First-principles data

crystal  system  theory  remark  infrared intensity per cell for polarization perpendicular to the surface [km/mol]
Si(100)-(2×1) surface made up of H–Si–Si–OH dimers with all OH groups on one side of the row  band of the bend of SiH bonded to three Si (4 modes per cell) at the reacting site before the step O-H* + O-MoO2Cl* → (O)2MoO2* + HCl (earlier: MoO2Cl2 binds at O-H and loses Cl as HCl), in-plane cell area of 1.2 nm²  r2SCAN+rVV10  not checked against measurements  0.6
α-cristobalite SiO2(101) with 4.9 single silanols per nm²  band of the symmetric C-H stretch of CH3 bonded to N (4 modes per cell) at the reacting site after the step O-SiMe3* + SiH(NMe2)3 → O-SiH(NMe2)2* + SiMe3(NMe2) (earlier: SiMe3(NMe2) binds at O-H and loses NMe2 as HNMe2), 1.6 nm² cell  rev-vdW-DF2  not checked against measurements; the product may have lower forms  60
amorphous InGaZnO4 with 6.9 OH per nm²  band of the O-H stretch of hydrogen-bonded OH bonded to Ga and In (one mode per cell) at the reacting site after the step O-H* + O-MoO2Cl* → (O)2MoO2* + HCl (earlier: MoO2Cl2 binds at O-H and loses Cl as HCl), 1.2 nm² cell  PBEsol  not checked against measurements; one small patch, and a learned potential made the glass; the product may have lower forms  79
(0001) face of beta-Si3N4 carrying 6.0 NH2 sites and 6.0 NH sites per nm²  band of the scissor of NH2 bonded to Si (4 modes per cell) at the reacting site after the step N-H* + HfI4 → N-HfI3* + HI, in-plane cell area of 1.5 nm²  r2SCAN+rVV10  not checked against measurements; the product may have lower forms  74
hydroxylated monoclinic HfO2(-111) with terminal and bridging OH densities of 2.3 and 2.3 nm⁻² respectively  band of the bend of OH bonded to two Hf (the 2nd highest in wavenumber of 5 such; one mode per cell) at the reacting site after the step O-H* + TiCl4 → O-TiCl3* + HCl, in-plane cell area of 1.3 nm²  PBEsol  not checked against measurements; the product may have lower forms  1.0
Ge(100)-(2×1), with one OH and one H on each dimer, and every OH on the same side of the row  band of the rock of CH3 bonded to N (the 2nd highest in wavenumber of 3 such; 3 modes per cell) at the reacting site after the step O-H* + Hf(NMe2)4 → O-Hf(NMe2)3* + HNMe2, 1.3 nm² cell  rev-vdW-DF2  not checked against measurements; the product may have lower forms  2.6
clean W(110)  band of the skeletal bend at N bonded to two C and two W (mixed with the skeletal bend at W bonded to N and 10 W; the 3rd highest in wavenumber of 3 such; one mode per cell) at the reacting site after the step SiMe3(NMe2) → SiMe3* + NMe2*, in-plane cell area of 1.1 nm²  rev-vdW-DF2  not checked against measurements; the product may have lower forms  0.0
OH-terminated α-Al2O3(0001) with 15.3 bridging OH nm⁻²  band of the bend of CH bonded to two C and Ru (mixed with the C-C stretch of CH bonded to two C and Ru; the 3rd highest in wavenumber of 5 such; 2 modes per cell) at the reacting site after the step O-H* + RuCp2 → O-Ru(C5H5)* + CpH, in-plane cell area of 1.4 nm²  r2SCAN+rVV10  not checked against measurements; the product may have lower forms  0.2
bare Mo(110)  band of the Mo-C stretch of C bonded to three Mo, O and Ru (one mode per cell) at the reacting site after the step Ru(dmbd)(CO)3 → Ru(dmbd)(CO)2* + CO* (dmbd = 2,3-dimethylbutadiene), 1.1 nm² cell  rev-vdW-DF2  not checked against measurements; the product may have lower forms  1.0
bare Ru(0001)  band of the symmetric Ru-B stretch of B bonded to three Ru (one mode per cell) at the reacting site after the step BH3 → BH2* + H*, 1.0 nm² cell  rev-vdW-DF2  not checked against measurements; the product may have lower forms  0.0